First-principles data

When LaYO3(001) (Pnma) covered by AlSb(110) (F-43m) is calculated with r2SCAN+rVV10, the ideal work of separation is 1.89 J/m2 and the shortest nearest-neighbor distance across the interface is 1.79 Å.
When HfPbCa2O6 in P21/c is calculated with DFT-PBEsol, the mass density is 7.15 g/cm³ and the formation energy with respect to competing phases is 19 meV per atom.
We ran r2SCAN+rVV10 on R-3m PtCoO2(0001) on Pm-3m LaSn3(100) and found that its ideal work of separation is 4.53 J/m2, its shortest nearest-neighbor distance across the interface is 2.56 Å and its work function difference (PtCoO2 minus LaSn3) is 1.88 eV.
We ran r2SCAN+rVV10 on CdF2(111) (Fm-3m) covered by Cr3C2(001) (Pnma) and found that its shortest nearest-neighbor distance across the interface is 2.02 Å and its interface dipole is 0.182 eV.
We ran r2SCAN+rVV10 with HSE06 band edges on Bi2TeO5(100) (Aem2) covered by NaHoS2(10-14) (R-3m) (remark: 4f levels left out) and found that its VBO (NaHoS2 − Bi2TeO5) is 0.883 eV and its CBO (NaHoS2 − Bi2TeO5) is 0.907 eV.
When BAs(110) (F-43m) covered by Mo2B(101) (I4/mcm) is calculated with r2SCAN+rVV10, the shortest nearest-neighbor distance across the interface is 2.10 Å and the interface dipole is -0.866 eV.
We ran r2SCAN+rVV10 with HSE06 band edges on MoO3(100) (Pnma) covered by Mg3Sb2(0001) (P-3m1) and found that its VBO (Mg3Sb2 − MoO3) is 3.20 eV and its CBO (Mg3Sb2 − MoO3) is 0.515 eV.
We ran DFT-r2SCAN on Hf3Ca2O8 in C2/m and found that its work of adhesion Wad on Pt(111) (r2SCAN) is 0.29 J/m2, its specific interfacial energy in contact with platinum (111) using the r2SCAN functional is 2.24 J/m2 and its Wad/W_coh with Pt(111) (r2SCAN) is 0.09.
We ran r2SCAN+rVV10 on Fm-3m CsF(100) on Ibam Na3AgO2(110) and found that its ideal work of separation is 0.790 J/m2, its shortest nearest-neighbor distance across the interface is 2.19 Å and its interface dipole is -1.06 eV.
We ran r2SCAN+rVV10 on F-43m TiCoSb(110) on F-43m NbFeSb(110) and found that its ideal work of separation is 4.53 J/m2, its shortest nearest-neighbor distance across the interface is 2.53 Å and its interface dipole is 0.0701 eV.
When Pt on GaSb(110) is calculated with DFT-r2SCAN, the γ_int is -1.54 J/m2.
When NaBr(100) (Fm-3m) covered by TiC(100) (Fm-3m) is calculated with r2SCAN+rVV10, the shortest nearest-neighbor distance across the interface is 3.08 Å and the interface dipole is 0.722 eV.
We ran r2SCAN+rVV10 with HSE06 band edges on P63/mmc GaS(0001) on C2/m AlNbO4(110), fit 2 and found that its VBO (GaS − AlNbO4) is 1.96 eV and its CBO (GaS − AlNbO4) is -0.879 eV.
When MoS2(0001) (P63/mmc) covered by ZnAl2Se4(100) (I-4) is calculated with r2SCAN+rVV10, the ideal work of separation is 0.166 J/m2, the shortest nearest-neighbor distance across the interface is 3.40 Å and the interface dipole is -0.117 eV.
When InHf2B in P63/mmc (partner: Zn(0001)) is calculated with DFT-r2SCAN, the work of adhesion Wad on Zn(0001) (r2SCAN) is 2.60 J/m2 and the Wad/W_coh with Zn(0001) (r2SCAN) is 3.35.
We ran r2SCAN with hybrid band edges on the GaN–HfMgO3 interface (remark: a learned potential made the glass; this method failed a lab check: barrier for electrons) and found that its conduction band discontinuity (barrier for electrons) is 1.75 eV.